Calculated properties

Ta at an interstitial site in m-hafnium oxide (in its lowest form at each charge) was studied in r2SCAN (remark: not checked against measurements), where its relaxation volume (charge -1, Fermi level at the valence band top) equals 16.5 Å³, its relaxation volume (charge -1, Fermi level at the conduction band bottom) equals 15.6 Å³, its slope of the formation energy with tensile biaxial strain in the (001) plane (charge -1, Fermi level at the valence band top) equals -306 meV/% and its slope of the formation energy with tensile strain under uniaxial stress along [100] (charge -1, Fermi level at the valence band top) equals -191 meV/%.